DFT results

formula & case & method & remark & zirconium-91 principal hyperfine coupling (smallest in magnitude) [MHz] & ⁹¹Zr hyperfine interaction tensor eigenvalue of second-largest magnitude [MHz] & A(⁹¹Zr) principal value (largest in magnitude) [MHz] \\
\hline
m-zirconium dioxide & O-site C paired with Zr-site Mg, charge +1, spin 1/2, on the O site with 3 Zr at a mean 2.09 Å, about C1 symmetry, nucleus: Zr with 6 O at 2.02 to 2.33 Å and 1 C at 2.36 Å, 2.36 Å from the atom with the most spin & hybrid DFT (HSE06) & this charge is never the stable one; the isotropic part is numerically unsure by about 3 MHz; the isotropic part lacks core polarization & 1.06 & 7.79 & -15.9 \\